Computed values

## PdBaAs, (11-20)-oriented film, ≈9-Å-thick layer
PBEsol+DMFT results
max. long-lived d moment (PM state): 0.029 μB
largest unscreened (instantaneous) d-shell local moment: 0.658 μB
ratio of the quasiparticle effective mass to the band mass: 1.007

## MnNb3S6 (P6322), point defect Cd_{Mn}, 1-in-4 replacement
PBEsol+DMFT results
max. long-lived d moment (PM state): 4.254 μB
largest unscreened (instantaneous) d-shell local moment: 4.323 μB

## (101)-oriented AgAu4Mn surface (P4/mmm), 9.4-Å-thick slab
PBEsol+DMFT results
remark: not the ground state
max. long-lived d moment (PM state): 4.045 μB
largest unscreened (instantaneous) d-shell local moment: 4.110 μB

## MnPbMg2O6 (R3), point defect In_{Mg} (site 1 of 2), 1-in-8 replacement
PBEsol+DMFT results
max. long-lived d moment (PM state): 3.069 μB
largest unscreened (instantaneous) d-shell local moment: 3.272 μB

## (110)-oriented Co2Ir3W surface (C2/m), 5.1-Å-thick slab
PBEsol+DMFT results
max. long-lived d moment (PM state): 1.389 μB
largest unscreened (instantaneous) d-shell local moment: 1.812 μB
ratio of the quasiparticle effective mass to the band mass: 2.417

## NiMn2Cr (Fm-3m)
PBEsol+DMFT results
max. long-lived d moment (PM state): 1.844 μB
largest unscreened (instantaneous) d-shell local moment: 2.658 μB
ratio of the quasiparticle effective mass to the band mass: 3.235

## TiNbWAl (P4mm), (110) surface, 6.9 Å film
PBEsol+DMFT results
max. long-lived d moment (PM state): 0.179 μB
largest unscreened (instantaneous) d-shell local moment: 1.774 μB
ratio of the quasiparticle effective mass to the band mass: 1.107

## (110)-oriented ZnCoRhMn surface (F-43m), 4.1-Å-thick slab
PBEsol+DMFT results
max. long-lived d moment (PM state): 3.866 μB
largest unscreened (instantaneous) d-shell local moment: 3.964 μB

## Cu2Ca3O4Br2 (I4/mmm)
PBEsol+DMFT results
max. long-lived d moment (PM state): 0.504 μB
largest unscreened (instantaneous) d-shell local moment: 0.864 μB

## GaTi2Ge3, (010)-oriented film, ca. 11 Å thick, in the ordered crystal's own setting, outermost Ti sites occupied by Zr
PBEsol+DMFT results
max. long-lived d moment (PM state): 0.124 μB
largest unscreened (instantaneous) d-shell local moment: 1.638 μB
ratio of the quasiparticle effective mass to the band mass: 1.072

## Pt3Fe3V2 (C222)
PBEsol+DMFT results
max. long-lived d moment (PM state): 1.709 μB
largest unscreened (instantaneous) d-shell local moment: 2.325 μB
ratio of the quasiparticle effective mass to the band mass: 3.112

## ZnVO3 (Cmcm)
PBEsol+DMFT results
max. long-lived d moment (PM state): 1.012 μB
largest unscreened (instantaneous) d-shell local moment: 1.590 μB

## Ru2NaKO6 (C2/c), point defect Li_{Na}, 25% Li-doped
PBEsol+DMFT results
remark: not the ground state
max. long-lived d moment (PM state): 0.715 μB
largest unscreened (instantaneous) d-shell local moment: 1.573 μB

## Sc3Mn2PdGe3 (Amm2), (010) surface, 22.5 Å film
PBEsol+DMFT results
remark: not the ground state
max. long-lived d moment (PM state): 3.422 μB
largest unscreened (instantaneous) d-shell local moment: 3.591 μB

## (110)-oriented Al5Ni2Co2Ru surface (P4mm), 4.1-Å-thick slab
PBEsol+DMFT results
max. long-lived d moment (PM state): 0.624 μB
largest unscreened (instantaneous) d-shell local moment: 1.450 μB
ratio of the quasiparticle effective mass to the band mass: 1.703

## InRuLa (P-62m)
PBEsol+DMFT results
max. long-lived d moment (PM state): 0.131 μB
largest unscreened (instantaneous) d-shell local moment: 1.507 μB
ratio of the quasiparticle effective mass to the band mass: 1.130

## AlCo2Si (Fm-3m), neutral point defect Si_{Co}, 32-atom supercell
PBEsol+DMFT results
max. long-lived d moment (PM state): 0.285 μB
largest unscreened (instantaneous) d-shell local moment: 1.321 μB

## TiNi4P2 (P42/mnm)
PBEsol+DMFT results
max. long-lived d moment (PM state): 0.229 μB
largest unscreened (instantaneous) d-shell local moment: 1.634 μB
ratio of the quasiparticle effective mass to the band mass: 1.316

## Co3Y2Ge (R-3m)
PBEsol+DMFT results
max. long-lived d moment (PM state): 0.249 μB
largest unscreened (instantaneous) d-shell local moment: 1.447 μB

## (110)-oriented CrTmO4 surface (I41/amd), 5.0-Å-thick slab
PBEsol+DMFT results
max. long-lived d moment (PM state): 0.970 μB
largest unscreened (instantaneous) d-shell local moment: 1.789 μB
ratio of the quasiparticle effective mass to the band mass: 2.392

## Pt2MnTa (P4/mmm), point defect Hf_{Ta}, 1-in-8 replacement
PBEsol+DMFT results
max. long-lived d moment (PM state): 2.289 μB
largest unscreened (instantaneous) d-shell local moment: 2.847 μB

## MnSe (R-3m), neutral Se-on-Mn antisite (7-fold site), 24-atom cell
PBEsol+DMFT results
remark: not the ground state
max. long-lived d moment (PM state): 4.194 μB
largest unscreened (instantaneous) d-shell local moment: 4.264 μB

## Co4Cr (I4/m)
PBEsol+DMFT results
max. long-lived d moment (PM state): 0.409 μB
largest unscreened (instantaneous) d-shell local moment: 2.097 μB
ratio of the quasiparticle effective mass to the band mass: 1.697

## Mn3Cr3Te8 (R-3m), point defect P_{Te} (next to 3 Cr and 1 Mn), 1-in-16 replacement
PBEsol+DMFT results
max. long-lived d moment (PM state): 4.145 μB
largest unscreened (instantaneous) d-shell local moment: 4.214 μB